Simulation summary

crystal; system; method; remark; result
Al,W-codoped polar orthorhombic ZrO₂ (Pca2₁) with 6.25% Al and 3.12% W on the cation sites; stress-free, one quasi-random Zr29Al2WO64 cell, uniform polarization reversal with the polar and spacer layers swapping roles; r2SCAN+rVV10; -; "transition-state cell volume normalised by the number of cation sites 33.83 Å3; computed band gap Eg (at the transition state) 3.06 eV"
rock salt GaN with Sr on 4.17% of the cation sites and Ti on 4.17% of the cation sites; stress-free, one quasi-random Ga44Sr2Ti2N48 cell; r2SCAN+rVV10; -; volume per cation 19.42 Å3
cubic rocksalt (B1) ZnO doped with indium on 8.33% of the cation sites, charge-balanced by vacancies on 4.17% of the cation sites; stress-free, one quasi-random Zn42In4O48 cell; r2SCAN+rVV10; -; volume per cation 19.72 Å3
antipolar orthorhombic (Pbca) HfO2 with Be on 3.12% of the cation sites and compensating vacancies on 1.56% of the O sites; clamped to the polar phase's (111) plane at -2% biaxial strain, in its own lowest orientation, one quasi-random Hf31BeO63 cell; r2SCAN+rVV10; -; "volume per cation 32.15 Å3; (σxx + σyy)/2 with z along the plane normal, tensile positive -7.7 GPa"
Pca2₁ ZrO₂ with 6.25% Y on cation sites and 3.12% Cl on anion sites; stress-free, one quasi-random Zr30Y2O62Cl2 cell, uniform polarization reversal with oxygen crossing the cation planes, through Pbcm; r2SCAN+rVV10; -; "transition-state cell volume normalised by the number of cation sites 34.11 Å3; computed band gap Eg (at the transition state) 4.31 eV"
wurtzite GaN with Ca on 25% of the cation sites and Sn on 25% of the cation sites; stress-free, one quasi-random Ga24Ca12Sn12N48 cell, uniform polarization reversal through the layered hexagonal structure; r2SCAN+rVV10; -; "transition-state cell volume normalised by the number of cation sites 26.25 Å3; axial ratio c/a of the saddle-point configuration 1.314; computed band gap Eg (at the transition state) 0.31 eV"
orthorhombic Pca2_1 ZrO₂:Sr (3.12% of cation sites) with compensating vacancies on 1.56% and additional uncompensated vacancies on 3.12% of the O sites; stress-free, one quasi-random Zr31SrO61 cell, uniform polarization reversal through the tetragonal structure; r2SCAN+rVV10; -; "transition-state cell volume normalised by the number of cation sites 34.12 Å3; computed band gap Eg (at the transition state) 1.42 eV"
vacancy-compensated La-doped Pca2₁ ZrO₂, La on 6.25% of cation sites and vacancies on 1.56% of O sites; (111) film at +1% biaxial strain, one quasi-random Zr30La2O63 cell, uniform polarization reversal through the tetragonal structure; r2SCAN+rVV10; the tetragonal structure is distorted; "transition-state cell volume normalised by the number of cation sites 34.90 Å3; computed band gap Eg (at the transition state) 3.83 eV"